Simulation summary

Compound, Space group, Functional, Remark, E_f [eV atom⁻¹], observed
zinc blende lead monoselenide, -, PET-MAD-S 1.6 (machine-learned potential), doubtful: it includes the strain energy of another functional's geometry, -0.44, "PbSe (clausthalite, Fm-3m): formation enthalpy -24.6 kcal/mol"
WAs, P63mc, SCAN, doubtful: it includes the strain energy of another functional's geometry, 0.52, -
MgAgZnSn, "F-43m, cubic", GGA-PBE, doubtful: it includes the strain energy of another functional's geometry, 0.08, -
TaNb2N3, "Immm, orthorhombic", optB88-vdW, -, -1.23, -